{"formula": "Cr2MoO9", "sg": "Cmmm", "xc": "SevenNet-l3i5 (machine-learned potential)", "remark": "without LO-TO splitting", "ω_max(Γ) [cm-1]": 731}